First-principles data

With r2SCAN+rVV10, we obtain for UOIBr<sub>2</sub> (C2/m) a quadrupole coupling size (I) of 331 MHz and a highest NQR line (I) of 98.2 MHz.
Calculations on Cr<sub>2</sub>Ni<sub>9</sub>Ga (P4/mmm) with r²SCAN yield a quadrupole coupling size (Ga) of 0.283 MHz and a highest NQR line (Ga) of 0.141 MHz.
With r2SCAN+rVV10, we obtain for Ba<sub>3</sub>AsN (Pnma) a quadrupole coupling size (N) of 0.215 MHz and a highest NQR line (N) of 0.177 MHz.
Calculations on ScMgPd<sub>4</sub>Ga<sub>2</sub> (R-3m) with r²SCAN yield a quadrupole coupling size (Mg) of 0.690 MHz, a highest NQR line (Mg) of 0.207 MHz, a field gradient Vzz (Ga) of 0.11 ×10²¹ V/m², a field gradient's asymmetry (Ga) of 0.00, a quadrupole coupling size (Ga) of 0.465 MHz and a highest NQR line (Ga) of 0.233 MHz.
With r²SCAN, we obtain for Ti<sub>2</sub>MnIr<sub>2</sub>ZnAl<sub>2</sub> (P-4m2) a quadrupole coupling size (Mn) of 7.87 MHz, a highest NQR line (Mn) of 2.36 MHz, a field gradient Vzz (Zn) of 0.47 ×10²¹ V/m², a field gradient's asymmetry (Zn) of 0.00, a quadrupole coupling size (Zn) of 1.40 MHz and a highest NQR line (Zn) of 0.419 MHz.
With r²SCAN, we obtain for Nb2NiGa3 (P63/mmc) a quadrupole coupling size (Ni) of 5.16 MHz, a highest NQR line (Ni) of 2.58 MHz, a field gradient Vzz (Ga) of -5.71 ×10²¹ V/m², a field gradient's asymmetry (Ga) of 0.73, a quadrupole coupling size (Ga) of 23.6 MHz and a highest NQR line (Ga) of 12.8 MHz.
With r²SCAN, we obtain for BaPdAl<sub>3</sub> (Cmcm) a quadrupole coupling size (Pd) of 80.3 MHz and a highest NQR line (Pd) of 23.9 MHz.
Calculations on RbCuI2Cl6 (P-1) with r2SCAN+rVV10 yield a quadrupole coupling size (Cu) of 71.7 MHz, a highest NQR line (Cu) of 36.1 MHz, a field gradient Vzz (I) of 171 ×10²¹ V/m², a field gradient's asymmetry (I) of 0.22, a quadrupole coupling size (I) of 2843 MHz and a highest NQR line (I) of 845 MHz.
Calculations on HfZr2Ge2 (P4/mbm) with r²SCAN yield a quadrupole coupling size (Zr) of 4.76 MHz, a highest NQR line (Zr) of 1.39 MHz, a field gradient Vzz (Ge) of 7.16 ×10²¹ V/m², a field gradient's asymmetry (Ge) of 0.11, a quadrupole coupling size (Ge) of 33.9 MHz and a highest NQR line (Ge) of 5.65 MHz.
Calculations on LiGd(CN<sub>2</sub>)<sub>2</sub> (P2<sub>1</sub>/m) with r²SCAN yield a quadrupole coupling size (Gd) of 387 MHz and a highest NQR line (Gd) of 199 MHz.
Calculations on Zr<sub>2</sub>NiAs (P2<sub>1</sub>/m) with r²SCAN yield a quadrupole coupling size (As) of 12.8 MHz and a highest NQR line (As) of 7.25 MHz.
With r²SCAN, we obtain for CaEu<sub>2</sub>(BO<sub>3</sub>)<sub>2</sub> (C2/m) a quadrupole coupling size (Eu) of 171 MHz, a highest NQR line (Eu) of 51.2 MHz, a field gradient Vzz (B) of 2.66 ×10²¹ V/m², a field gradient's asymmetry (B) of 0.11, a quadrupole coupling size (B) of 2.61 MHz and a highest NQR line (B) of 1.31 MHz.
With r²SCAN, we obtain for Ti<sub>6</sub>TaNb<sub>2</sub> (Ibam) a quadrupole coupling size (Nb) of 41.8 MHz and a highest NQR line (Nb) of 6.77 MHz.
With r2SCAN+U, we obtain for TiMo(PO4)3 (R3c) a quadrupole coupling size (Mo) of 8.62 MHz, a highest NQR line (Mo) of 2.59 MHz, a field gradient Vzz (P) of -2.08 ×10²¹ V/m² and a field gradient's asymmetry (P) of 0.28.
Calculations on NbRuPd (Cmcm) with r²SCAN yield a quadrupole coupling size (Ru) of 61.8 MHz, a highest NQR line (Ru) of 17.7 MHz, a field gradient Vzz (Pd) of 5.94 ×10²¹ V/m², a field gradient's asymmetry (Pd) of 0.18, a quadrupole coupling size (Pd) of 94.8 MHz and a highest NQR line (Pd) of 28.3 MHz.
With r²SCAN, we obtain for NaVSe<sub>2</sub> (R-3m) a quadrupole coupling size (V) of 7.75 MHz, a highest NQR line (V) of 1.65 MHz, a field gradient Vzz (Se) of -4.54 ×10²¹ V/m² and a field gradient's asymmetry (Se) of 0.26.
With r²SCAN, we obtain for SrMg<sub>2</sub>Ga<sub>4</sub> (Immm) a quadrupole coupling size (Mg) of 6.63 MHz and a highest NQR line (Mg) of 1.88 MHz.
Calculations on BaAuGa<sub>2</sub> (R-3m) with r²SCAN yield a quadrupole coupling size (Ga) of 8.24 MHz and a highest NQR line (Ga) of 4.12 MHz.
Calculations on La3Mg2In (P4/mmm) with r²SCAN yield a quadrupole coupling size (In) of 151 MHz and a highest NQR line (In) of 25.2 MHz.
With r²SCAN, we obtain for HfPt<sub>4</sub>Zn<sub>2</sub>Ga (P4/mmm) a quadrupole coupling size (Ga) of 6.92 MHz and a highest NQR line (Ga) of 3.46 MHz.
Calculations on BaNi2SbAs (P4/nmm) with r²SCAN yield a quadrupole coupling size (Sb) of 103 MHz, a highest NQR line (Sb) of 31.0 MHz, a field gradient Vzz (As) of -13.8 ×10²¹ V/m², a field gradient's asymmetry (As) of 0.00, a quadrupole coupling size (As) of 104 MHz and a highest NQR line (As) of 52.0 MHz.
With r²SCAN, we obtain for CaAu<sub>8</sub>Zn<sub>2</sub> (C2/m) a quadrupole coupling size (Zn) of 7.90 MHz and a highest NQR line (Zn) of 2.25 MHz.
Calculations on CeZnAsO (P4/nmm) with r²SCAN yield a quadrupole coupling size (As) of 1.79 MHz, a highest NQR line (As) of 0.963 MHz, a field gradient Vzz (O) of 0.43 ×10²¹ V/m², a field gradient's asymmetry (O) of 0.86, a quadrupole coupling size (O) of 0.266 MHz and a highest NQR line (O) of 0.072 MHz.
With r²SCAN, we obtain for Cs<sub>2</sub>KPa<sub>2</sub>O<sub>7</sub> (I4/mmm) a quadrupole coupling size (K) of 0.379 MHz and a highest NQR line (K) of 0.190 MHz.
Calculations on ScPd<sub>4</sub>In<sub>3</sub> (I4/mmm) with r²SCAN yield a quadrupole coupling size (Pd) of 35.8 MHz and a highest NQR line (Pd) of 10.7 MHz.
Calculations on Sc2RuAl3 (R-3m) with r²SCAN yield a quadrupole coupling size (Ru) of 17.4 MHz, a highest NQR line (Ru) of 5.23 MHz, a field gradient Vzz (Al) of -2.26 ×10²¹ V/m², a field gradient's asymmetry (Al) of 0.18, a quadrupole coupling size (Al) of 8.00 MHz and a highest NQR line (Al) of 2.38 MHz.
Calculations on C<sub>28</sub>H<sub>38</sub>Cl<sub>2</sub>Cu<sub>2</sub>N<sub>2</sub>P<sub>2</sub>PtS<sub>2</sub> (P-1) with r2SCAN+rVV10 yield a quadrupole coupling size (Cu) of 33.0 MHz, a highest NQR line (Cu) of 18.8 MHz, a field gradient Vzz (P) of -5.62 ×10²¹ V/m², a field gradient's asymmetry (P) of 0.08, a field gradient Vzz (S) of -23.0 ×10²¹ V/m² and a field gradient's asymmetry (S) of 0.78.
Calculations on Y<sub>5</sub>RuGe<sub>2</sub> (Pnma) with r²SCAN yield a quadrupole coupling size (Ge) of 23.2 MHz and a highest NQR line (Ge) of 3.82 MHz.
Calculations on HfZr2Sn4Sb2 (C2) with r²SCAN yield a quadrupole coupling size (Zr) of 8.93 MHz, a highest NQR line (Zr) of 2.65 MHz, a field gradient Vzz (Sb) of 14.6 ×10²¹ V/m², a field gradient's asymmetry (Sb) of 0.99, a quadrupole coupling size (Sb) of 192 MHz and a highest NQR line (Sb) of 50.8 MHz.
Calculations on Mg<sub>6</sub>ZnIn (P-6m2) with r²SCAN yield a quadrupole coupling size (In) of 17.7 MHz and a highest NQR line (In) of 2.94 MHz.
With r²SCAN, we obtain for TaNb<sub>2</sub> (I4/mmm) a quadrupole coupling size (Nb) of 3.19 MHz and a highest NQR line (Nb) of 0.532 MHz.
Calculations on Cr<sub>4</sub>GaAlC<sub>2</sub> (P-6m2) with r²SCAN yield a quadrupole coupling size (Al) of 12.0 MHz, a highest NQR line (Al) of 3.59 MHz, a field gradient Vzz (C) of 0.54 ×10²¹ V/m² and a field gradient's asymmetry (C) of 0.51.